First-principles data

Ir (space group Fm-3m), foreign Ru atom on the (111) crystal face, unreconstructed, with the B step (close-packed, with a triangular microfacet), on the vicinal (332) surface with terraces 12.5 Å wide, one Ru per 8.1 Å of step, with Ru as an adatom on the terrace, in an hcp hollow | PBEsol (remark: converged only to about 0.04 eV) | change in work function (Φ − Φ_clean): -0.56 eV